The reaction GaCl3(g) → GaCl2* + Cl* (dissociative adsorption; GaCl2 goes to the P atom and Cl to the In atom) at two bonded surface atoms (bare In and bare P) on clean InP (111)A substrate with the (2×2) surface structure (1.80 nm² cell) was studied in ωB97M-V//r2SCAN+rVV10 (remark: not checked against measurements; other bonds change too), where its ΔE_rxn from the separated reactants to the product equals -2.79 eV.

The reaction Nb-O + HF → Nb-F + H-O of one molecule with one Nb-O bond in a-Nb2O5 (at one 1.83 Å bond picked as typical, with the attacked Nb bonded to 5 O, and the leaving O to 2 Nb at an angle of 136° to the bond) was studied in rev-vdW-DF2 on r2SCAN+rVV10 geometries (remark: not checked against measurements; a learned potential made the glass; the search is unsure in glasses with a metal), where its initial-state energy (molecule next to the bond) referenced to the free gas and the bare glass equals -0.48 eV.

Within HSE06-D3(BJ)//r2SCAN+rVV10, the reaction BH3(g) + Cl* → BH2* + HCl(g) (exchange with a surface group; the two bonds swap partners) at a surface Ge atom on Ge(111):Cl (1.25 nm² cell) (remark: not checked against measurements) is found to have an activation barrier relative to the adsorbed state of 1.99 eV, an ETS relative to separated reactants of 1.72 eV, a barrier for the back reaction of the adsorbed products of 1.59 eV and a ΔE‡_overall, largest rise from any state to a subsequent one, desorption step included of 1.99 eV.

a shorted capacitor of polar (Pca21) Hf0.5Zr0.5O2 (001) between Mo(110) electrodes (8 cation planes thick, ordered alloy, bcc Mo strained to fit the film, abrupt single-domain model, polarization counted from cubic fluorite, with Ta in place of the metal of the electrode's first plane at its top interface, polarized away from the top interface, at the interface that the polarization points toward) was studied in r2SCAN+rVV10 (remark: not checked against measurements; the film reconstructed here), where its areal density of O(film)–Mo(electrode) contacts equals 11.4 per nm², its minimum d(O–Mo) across the interface (film O, electrode Mo) equals 2.12 Å, its ⟨d⟩ of O(film)–Mo(electrode) contacts equals 2.17 Å, its areal density of Hf(film)–Mo(electrode) contacts equals 13.9 per nm², its minimum d(Hf–Mo) across the interface (film Hf, electrode Mo) equals 2.79 Å and its ⟨d⟩ of Hf(film)–Mo(electrode) contacts equals 3.26 Å.